First-principles data

Compound & Symmetry & Method & Formation enthalpy [eV/atom] & observed \\
\hline
ZrCoPd$_2$ & Pc & r2SCAN & -0.6 & - \\
K$_2$Nb$_3$SbO$_{11}$ & P-1 & r2SCAN & -2.5 & - \\
francium silver indium chloride (Fr2AgInCl6) & Fm-3m & HSEsol & -1.5 & - \\
UNb$_3$ & Fm-3m & r2SCAN & 0.1 & - \\
Ba$_2$Sr$_2$MnFeTaWO$_{12}$ & R3 & r2SCAN & -2.9 & - \\
MnCoGe2 & P21/m & r2SCAN & -0.1 & - \\
CrGa & R-3m & PBEsol & 0.0 & - \\
MoSbS$_4$ & P-1 & r²SCAN+rVV10 & -0.6 & - \\
Ga$_3$S$_7$ & P2$_1$ & r²SCAN+rVV10 & -0.6 & - \\
Ca$_3$Sn$_3$O$_4$ & R-3m & r2SCAN & -2.1 & - \\
V$_2$Mn$_2$Fe$_2$GeSi$_4$ & Ibam & r2SCAN & -0.3 & - \\
Au$_2$SbSe$_3$ & P-1 & r²SCAN+rVV10 & -0.1 & - \\
K$_3$TlSc$_2$S$_6$ & C2/m & HSE06 & -1.5 & - \\
TiSnWO$_7$ & P2$_1$/c & r²SCAN+rVV10 & -2.5 & - \\
CuTiO2 & Pmm2 & r²SCAN+U & -2.3 & - \\
BaIr$_5$B$_3$ & P-6m2 & r2SCAN & -0.3 & - \\
TiSi$_2$O$_5$ & P1 & r²SCAN+U & -3.0 & - \\
Ag2TiSnO6 & Pn-3 & r²SCAN+rVV10 & -1.6 & - \\
BiCu4O4 & P1 & r²SCAN+rVV10 & -0.8 & - \\
Sn3Ge5 & P21/m & r2SCAN & 0.0 & - \\
Ag$_3$V$_4$O$_{12}$ & C2 & r2SCAN & -1.9 & - \\
orthorhombic SrMoO$_3$ & - & r2SCAN & -2.6 & SrMoO3 (Pm-3m): formation enthalpy = -306 kcal/mol (298 K) \\
CuIrO$_2$ & P-1 & r2SCAN & -0.6 & - \\
BaCuFeF$_6$ & R-3m & r²SCAN+U & -2.8 & - \\
Fe$_5$CoGeP$_2$ & Pm & r2SCAN & -0.2 & - \\
Mo$_5$Si$_2$ & I4$_1$/amd & r2SCAN & -0.3 & - \\
KV$_4$S$_8$ & P-6m2 & r2SCAN & -1.2 & - \\
CrFeNi$_2$ & P4/mmm & r2SCAN & 0.0 & - \\
cobalt gallium tantalum sulfide (Co2GaTaS6) & P6_3/mmc & r²SCAN+rVV10 & -0.8 & - \\
IrTe$_2$ & P-3m1 & r²SCAN+rVV10 & -0.3 & - \\
Mo$_2$S$_7$ & P3 & r²SCAN+rVV10 & -0.6 & - \\
Mg$_3$MoN$_4$ & P-1 & r2SCAN & -0.7 & - \\